* α-cristobalite SiO2(101) with 4.9 single silanols per nm², band of the wag of SiH2 bonded to two O (mixed with the Si-O stretch of OH bonded to Si; one mode per cell) at the reacting site after the step O-SiH2I* + H2O → O-SiH2(OH)* + HI (earlier: SiH2I2 binds at O-H and loses I as HI), 1.6 nm² cell: r2SCAN+rVV10 (remark: such values missed their lab check in r2SCAN+rVV10; the product may have lower forms) harmonic wavenumber 941 cm^-1
* 4H-SiC, H at an interstitial site paired with a C vacancy, 4H polytype, charge -1, C1 symmetry, local vibrational mode: the highest of 2, an asymmetric Si-H-Si stretch: r²SCAN (remark: rough, as the stretch pulls hard on its neighbours) harmonic wavenumber 1678 cm^-1, vibrational wavenumber in the harmonic approximation using a cell with 96 sites 1642 cm^-1, wavenumber ν̃ in the harmonic approximation for ²H on the defect's H site 1208 cm^-1